Calculated properties

| Compound | Case | Method | Remark | Result |
|---|---|---|---|---|
| yttrium- and gallium-doped Pca2_1 ZrO2 with the two dopants on 6.25% and 6.25% of the cation sites respectively and 3.12% of the O sites vacant for charge compensation | mechanically free, single Zr28Y2Ga2O62 SQS, monodomain, long axis as 1, polarization as 3, sign of P taken from the fluorite reference | HSE06 | not checked against measurements; the polar phase is strongly distorted; functionals disagree widely | piezoelectric constant e33 -1.28 C/m² |
| polar orthorhombic (Pca21) ZrO2 with La on 12.5% of the cation sites and compensating vacancies on 3.12% of the O sites, with the dopants clustered on neighbouring sites | stress-free, Zr28La4O62 cell, single domain, axis 1 the long one and 3 along the polarization as counted from fluorite | PBEsol | not checked against measurements; the polar phase is strongly distorted | piezoelectric constant e33 1.03 C/m²; piezoelectric constant e31 0.80 C/m²; piezoelectric constant e32 -0.42 C/m²; piezoelectric constant e15 0.49 C/m²; piezoelectric constant e24 1.08 C/m² |
| polar orthorhombic (Pca21) ZrO2 with Mo on 6.25% of the cation sites and compensating vacancies on 3.12% of the cation sites | stress-free, one quasi-random Zr29Mo2O64 cell, single domain, axis 1 the long one and 3 along the polarization as counted from fluorite | HSE06 | not checked against measurements | piezoelectric constant e33 -1.86 C/m²; piezoelectric constant e31 -3.20 C/m²; piezoelectric constant e32 -2.44 C/m²; piezoelectric constant e15 -0.60 C/m²; piezoelectric constant e24 0.38 C/m² |
| gallium- and lanthanum-codoped wurtzite AlN, with 4.17% and 4.17% of cation sites occupied, respectively | zero pressure, one Al44Ga2La2N48 SQS, single-domain state | r²SCAN | not checked against measurements | piezoelectric constant e33 1.44 C/m²; piezoelectric constant e31 -0.55 C/m²; piezoelectric constant e15 -0.40 C/m²; piezoelectric constant e31,f of a clamped film -0.97 C/m² |
| wurtzite Al0.83Sc0.17N with Gd on 4.17% of the cation sites | stress-free, one quasi-random Al38Sc8Gd2N48 cell, single domain | HSE06 | not checked against measurements | piezoelectric constant e33 1.93 C/m²; piezoelectric constant e31 -0.67 C/m²; piezoelectric constant e15 -0.32 C/m²; piezoelectric constant e31,f of a clamped film -1.55 C/m² |
| Ti-substituted Pca2₁ ZrO2, 12.5% of cation sites | (111) film, +2% biaxial strain, Zr28Ti4O64 SQS cell, single domain, axis 1 = long axis, axis 3 ∥ P (fluorite reference) | r2SCAN+rVV10 | not checked against measurements; the polar phase is strongly distorted | piezoelectric constant e33 -2.94 C/m²; piezoelectric constant e31 -4.20 C/m²; piezoelectric constant e32 -3.24 C/m²; piezoelectric constant e15 -0.50 C/m²; piezoelectric constant e24 0.76 C/m² |
| Mn-substituted polar orthorhombic ZrO2 with Mn on 6.25% of cation sites and 3.12% of the O sites vacant to compensate it | mechanically free, single Zr30Mn2O62 SQS, monodomain, long axis as 1, polarization as 3, sign of P taken from the fluorite reference | HSE06 | not checked against measurements | piezoelectric constant e33 -1.01 C/m²; piezoelectric constant e31 -1.60 C/m²; piezoelectric constant e32 -1.63 C/m²; piezoelectric constant e15 -0.26 C/m²; piezoelectric constant e24 0.53 C/m² |
| wurtzite AlN with Mg on 25% of the cation sites and Hf on 25% of the cation sites, with the dopants confined to every second basal plane | stress-free, Al24Mg12Hf12N48 cell, single domain | LDA | not checked against measurements | piezoelectric constant e33 2.32 C/m²; piezoelectric constant e31 -0.59 C/m²; piezoelectric constant e15 -0.37 C/m²; piezoelectric constant e31,f of a clamped film -2.18 C/m² |
| Sn-substituted Pca2₁ Hf0.5Zr0.5O2, 6.25% of cation sites | (001) film, 0% biaxial strain, Hf15Zr15Sn2O64 SQS cell, single domain, axis 1 = long axis, axis 3 ∥ P (fluorite reference) | LDA | not checked against measurements | piezoelectric constant e33 -1.77 C/m²; piezoelectric constant e31 -1.58 C/m²; piezoelectric constant e32 -1.60 C/m²; piezoelectric constant e15 -0.23 C/m²; piezoelectric constant e24 0.66 C/m² |
| Yb-substituted polar orthorhombic HfO2 with Yb on 6.25% of cation sites and 1.56% of the O sites vacant to compensate it | mechanically free, single Hf30Yb2O63 SQS, monodomain, long axis as 1, polarization as 3, sign of P taken from the fluorite reference | PBEsol | not checked against measurements | piezoelectric constant e33 -1.23 C/m²; piezoelectric constant e31 -1.29 C/m²; piezoelectric constant e32 -1.31 C/m²; piezoelectric constant e15 -0.18 C/m²; piezoelectric constant e24 0.65 C/m² |
| polar orthorhombic (Pca21) HfO2 with Ce on 6.25% of the cation sites, with the dopants filling adjacent cation planes in turn, normal to the polar phase's b axis | stress-free, Hf30Ce2O64 cell, single domain, axis 1 the long one and 3 along the polarization as counted from fluorite | r²SCAN | not checked against measurements | piezoelectric constant e33 -1.42 C/m²; piezoelectric constant e31 -1.83 C/m²; piezoelectric constant e32 -1.49 C/m²; piezoelectric constant e15 -0.27 C/m²; piezoelectric constant e24 0.62 C/m² |
| La-substituted polar orthorhombic Hf0.5Zr0.5O2 with La on 18.8% of cation sites and 4.69% of the O sites vacant to compensate it | mechanically free, single Hf13Zr13La6O61 SQS, monodomain, long axis as 1, polarization as 3, sign of P taken from the fluorite reference | r²SCAN | not checked against measurements; the polar phase is strongly distorted; functionals disagree widely | piezoelectric constant e33 -0.55 C/m² |
| Ce-substituted Pca2₁ ZrO2, 12.5% of cation sites | (111) film, 0% biaxial strain, Zr28Ce4O64 SQS cell, single domain, axis 1 = long axis, axis 3 ∥ P (fluorite reference) | r²SCAN | not checked against measurements | piezoelectric constant e33 -1.51 C/m²; piezoelectric constant e31 -1.76 C/m²; piezoelectric constant e32 -1.74 C/m²; piezoelectric constant e15 -0.22 C/m²; piezoelectric constant e24 0.73 C/m² |
| polar orthorhombic (Pca21) Hf0.75Zr0.25O2 | mechanically free, single Hf24Zr8O64 SQS, monodomain, long axis as 1, polarization as 3, sign of P taken from the fluorite reference | r²SCAN | not checked against measurements | piezoelectric constant e33 -1.32 C/m²; piezoelectric constant e31 -1.84 C/m²; piezoelectric constant e32 -1.55 C/m²; piezoelectric constant e15 -0.29 C/m²; piezoelectric constant e24 0.66 C/m² |
| wurtzite Al0.67Sc0.33N with 8.33% Si on the cation sublattice and 8.33% C on the anion sublattice | zero pressure, one Al28Sc16Si4C4N44 SQS, single-domain state | HSE06 | not checked against measurements | piezoelectric constant e33 2.80 C/m²; piezoelectric constant e31 -0.78 C/m²; piezoelectric constant e15 -0.21 C/m²; piezoelectric constant e31,f of a clamped film -2.54 C/m² |
| lithium- and scandium-codoped wurtzite ZnO, with 8.33% and 8.33% of cation sites occupied, respectively | zero pressure, one Zn40Li4Sc4O48 SQS, single-domain state | r²SCAN | not checked against measurements | piezoelectric constant e33 1.28 C/m²; piezoelectric constant e31 -0.66 C/m²; piezoelectric constant e15 -0.43 C/m²; piezoelectric constant e31,f of a clamped film -1.45 C/m² |
| lanthanum- and gadolinium-doped Pca2_1 ZrO2 with the two dopants on 3.12% and 3.12% of the cation sites respectively and 1.56% of the O sites vacant for charge compensation | mechanically free, single Zr30LaGdO63 SQS, monodomain, long axis as 1, polarization as 3, sign of P taken from the fluorite reference | r²SCAN | not checked against measurements | piezoelectric constant e33 -1.55 C/m²; piezoelectric constant e31 -1.74 C/m²; piezoelectric constant e32 -1.99 C/m²; piezoelectric constant e15 -0.28 C/m²; piezoelectric constant e24 0.68 C/m² |
| lanthanum- and cerium-doped Pca2_1 ZrO2 with the two dopants on 6.25% and 3.12% of the cation sites respectively and 1.56% of the O sites vacant for charge compensation | mechanically free, single Zr29La2CeO63 SQS, monodomain, long axis as 1, polarization as 3, sign of P taken from the fluorite reference | r²SCAN | not checked against measurements | piezoelectric constant e33 -1.46 C/m²; piezoelectric constant e31 -1.54 C/m²; piezoelectric constant e32 -1.73 C/m²; piezoelectric constant e15 -0.27 C/m²; piezoelectric constant e24 0.71 C/m² |
| wurtzite Zn0.67Mg0.33O with Ca on 4.17% of the cation sites | stress-free, one quasi-random Zn30Mg16Ca2O48 cell, single domain | PBEsol | not checked against measurements | piezoelectric constant e33 1.47 C/m²; piezoelectric constant e31 -0.63 C/m²; piezoelectric constant e15 -0.45 C/m²; piezoelectric constant e31,f of a clamped film -1.50 C/m² |
| polar orthorhombic (Pca21) ZrO2 | (001) film at +2% biaxial strain, single domain, axis 1 the long one and 3 along the polarization as counted from fluorite | r2SCAN+rVV10 | not checked against measurements | piezoelectric constant e33 -2.28 C/m²; piezoelectric constant e31 -2.99 C/m²; piezoelectric constant e32 -2.20 C/m²; piezoelectric constant e15 -0.54 C/m²; piezoelectric constant e24 0.58 C/m² |
| Gd-substituted polar orthorhombic Hf0.25Zr0.75O2 with Gd on 12.5% of cation sites and 3.12% of the O sites vacant to compensate it | mechanically free, single Zr21Hf7Gd4O62 SQS, monodomain, long axis as 1, polarization as 3, sign of P taken from the fluorite reference | PBEsol | not checked against measurements; the polar phase is strongly distorted; a more distorted form of the stress-free polar phase is lower; linear only in small strains; functionals disagree widely | piezoelectric constant e33 -0.79 C/m² |
| ZnO (wurtzite), Si content 4.17% of cation sites, compensating cation vacancies 4.17% of cation sites | zero pressure, one Zn44Si2O48 SQS, single-domain state | LDA | not checked against measurements | piezoelectric constant e33 1.23 C/m²; piezoelectric constant e31 -0.66 C/m²; piezoelectric constant e15 -0.50 C/m²; piezoelectric constant e31,f of a clamped film -1.26 C/m² |
| wurtzite AlN with 4.17% Hf on the cation sublattice and 4.17% C on the anion sublattice | zero pressure, one Al46Hf2C2N46 SQS, single-domain state | PBEsol | not checked against measurements | piezoelectric constant e33 2.06 C/m²; piezoelectric constant e31 -0.72 C/m²; piezoelectric constant e15 -0.30 C/m²; piezoelectric constant e31,f of a clamped film -1.41 C/m² |
| wurtzite Al0.67Sc0.33N with Ga on 16.7% of the cation sites | (0001) film at 0% biaxial strain, one quasi-random Al24Sc16Ga8N48 cell, single domain | r²SCAN | not checked against measurements | piezoelectric constant e33 2.23 C/m²; piezoelectric constant e31 -0.67 C/m²; piezoelectric constant e15 -0.24 C/m²; piezoelectric constant e31,f of a clamped film -1.98 C/m² |